Calculated properties

| compound | symmetry | system | functional | calculated maximum gap around the Fermi energy [eV] | calculated energy separation between the highest filled and lowest empty states [eV] |
|---|---|---|---|---|---|
| Na3FeF6 | P21/c | Mn substituting for Fe, 1 in 4 | r2SCAN+rVV10 | 1.684 | 1.139 |